First-principles data

β-Ni₄Mo; PBE; DOS within ~0.2 eV of E_F 1.018 states/eV per atom
VTaO₅(010) in P2₁/m, monoclinic, 5.6 Å thick film; PET-MAD-S 1.6 (machine-learned potential); surface formation energy 0.6 J m-2
MgZnO2 in Pmn21, (100) surface, 8.3 Å film; PBE; conduction band minimum below the vacuum level 3.6 eV
Sb₄SSe₃Te₂ in Cm, monoclinic, sheet, layer count 2; rev-vdW-DF2 (remark: doubtful); m_h* (harmonic average over directions) 0.732 m_e
HfTi₂CN₂(110) in I4/mmm, tetragonal, 8.9 Å thick film; PBE; mean nearest-neighbour distance 2.090 Å; slab thickness between the outermost nuclei 6.828 Å; smallest interatomic separation 1.976 Å
SnGeSTe in R3m, P substituting for S, 14.3% P; PBE; calculated widest band gap in the vicinity of the Fermi level 0.343 eV; calculated energy gap between occupied and unoccupied states 0.000 eV
Y2In2AlN5 in Imm2; PBE; electron effective mass m* 0.19 m_e
tetragonal ZrO₂(100), 7.2 Å thick film; revPBE; conduction band minimum below the vacuum level 2.4 eV; vs measured: ZrO2 (phase not stated): electron affinity = 2.4 eV
Li₃Sb(110) in Fm-3m, cubic, 4.6 Å thick film; TPSS; ionization potential 3.5 eV; vs measured: Li3Sb (α, Na3As type, P63/mmc): ionisation energy = 3.9 eV (photoemissive threshold)
SnZn₂GeN₄ in Pc, monoclinic; HSE06@PBE; calculated energy gap 1.9 eV
FeGe2 in I4/mcm, (101) surface, 5.6 Å film; MACE-MPA-0 (machine-learned potential) (remark: not the ground state); surface formation energy 1.0 J m-2
Ta₅Zr₂C₇ in P-1, triclinic; PBEsol; unit cell dimension a 3.182 Å; lattice parameter b 5.510 Å; unit-cell parameter c 9.537 Å
TeSe in C2, monoclinic; PBE+D3(BJ); average volume per atom 28 Å3/atom
Rh₂LiSi₂ in P4/mbm, tetragonal, substitutional Ge on the Si site (GeSi), 1 of 12 replaced; r2SCAN; DOS within ~0.4 eV of E_F 0.239 states/eV per atom
Pt₂B(10-10) in P6₃/mmc, hexagonal, 10.2 Å thick film; PBE; DOS within ~0.2 eV of E_F 0.456 states/eV per atom
In₃ScN₄ in Pm, monoclinic; r2SCAN; unit cell dimension a 5.647 Å; lattice parameter b 3.548 Å; unit-cell parameter c 6.128 Å; angle between the a and c axes of the conventional cell 90.03 degrees
PdTeSe(11-20) in P3m1, trigonal, 9.7 Å thick film; PET-MAD-S 1.6 (machine-learned potential); surface formation energy 0.7 J m-2
NiCoRu(11-20) in P3m1, trigonal, 6.5 Å thick film; PBEsol (remark: doubtful: it includes the strain energy of another functional's geometry); surface formation energy 2.7 J m-2
HfC in I4/mmm, O substituting for C, under +1% of biaxial strain in the (001) plane, 1 in 16; PBE (remark: doubtful: it includes the strain energy of another functional's geometry); ΔE_sub -4.2 eV
Mg2Be4P3N in Cm; PBE; electron effective mass m* 0.48 m_e
TaNbN2 in P-6m2, neutral N vacancy, 36-atom cell, from the pure elements; PET-MAD-S 1.6 (machine-learned potential); formation energy E_f 1.6 eV
K3SbSe4 in R3c, Cl substituting for Se (4-fold site), 1 in 16; PBEsol; unit cell dimension a 10.57 Å; unit-cell parameter c 15.48 Å; mean dopant–nearest-neighbour distance 3.162 Å; per-atom volume change ΔV/V_0 -0.868 %
WZ AlAs; r2SCAN+D3(BJ)-ATM; polycrystalline shear modulus in the Voigt-Reuss-Hill approximation 43.85 GPa; modulus of elasticity (Hill average) 110.8 GPa; C11 142.5 GPa; C12 53.02 GPa; C13 36.41 GPa; C33 164.1 GPa; vs measured: AlAs (F-43m): shear modulus = 42.4 GPa, Young's modulus = 116 GPa
TiAg3 in Pm-3m, (111) surface, 9.4 Å film; LDA (VWN); calculated energy gap 0.0 eV